Calculated properties

CoRuZrGe [F4̄3m] by r2SCAN-L → average volume per atom 14.8 Å^3/atom
Sn₄LaCa [F4̄3m] by r2SCAN+SOC → average volume per atom 28.7 Å^3/atom